Calculated properties

HISS predicts that a sheet of Au2BrI (remark: doubtful) has a VBM depth below vacuum of 5.75 eV. GGA-PBEsol predicts that a SrRuGe$_3$(10$\bar{1}$0) slab (P6$_3$/mmc, #194) (t$_{film}$ = 10.6 Å) has a surface formation energy of 1.11 J/m^2. HSE06 hybrid DFT gives CrAlF$_6$ (R$\bar{3}$, #148) a theoretical widest DOS gap near the Fermi level E$_F$ of 5.632 eV, a theoretical occupied-unoccupied gap of 5.632 eV and a maximum atom-resolved spin moment of 2.584 μB. r²SCAN+D3(BJ) predicts that the (100) surface of Ca2MoN3 (P-1) (9.8 Å film) has a VBM depth below vacuum of 2.65 eV.